DFT results

Crystal, Space group, Case, Theory, Result, expt.
Li7Ni2Rh5B4, "Cmmm, orthorhombic", -, r2SCAN, volume 11.7 Å³/atom, -
LiSn2P2, "R-3m, rhombohedral", -, r2SCAN, volume 22.1 Å³/atom, -
PbF4, "I4/mmm, tetragonal", -, AFQMC on cohesion (against r2SCAN), correction by AFQMC to the cohesive energy 0.07 eV per atom, -
Ca3(SO4)2(TeO3), "P1, triclinic", -, r2SCAN, volume 14.2 Å³/atom, -
Pb4CuO4Br, "C2/m, monoclinic", -, r2SCAN+rVV10, formation energy -1.08 eV/atom, -
AgInTe2, I-42d, compare: elements, RPBE, band gap in RPBE 0.09 eV, band gap 1.0 eV (approximate)
Cs4HgBi2, P-3m1, -, the RPA on the volume (on PBEsol's orbitals), volume by the RPA 48.45 Å³ per atom, -
ScTiBN, Cmcm, -, r2SCAN, shear modulus 173 GPa; Young's modulus 407 GPa, -
(H3O)Mg(SO3F)3, "R3, rhombohedral", -, r2SCAN+rVV10, net magnetic moment 0.00 μB/atom, -
YIrPtSi, "Cmcm, orthorhombic", -, r2SCAN, net magnetic moment 0.00 μB/atom, -
orthorhombic Mn2B, -, -, r2SCAN, net magnetic moment 0.00 μB/atom, -
A15 Mo3Os, -, -, r2SCAN, density 12.94 g/cm³; energy above competing phases 26 meV/atom; cohesive energy 6.24 eV/atom; states at Fermi level 0.91 per eV per atom, density 13.1 g/cm³ (approximate)